When COOH(ads) on Rh(111) with an initial acetylacetonate coverage of 1.3 per nm² (1.57 nm² cell, acac: acetylacetonate) is calculated with RPBE//rev-vdW-DF2 (remark: the same calculation in rev-vdW-DF2 missed its lab check on clean surfaces; the clean surface's cell may differ in width), the adsorption energy penalty vs. the clean surface (positive = weaker binding) is -0.11 eV.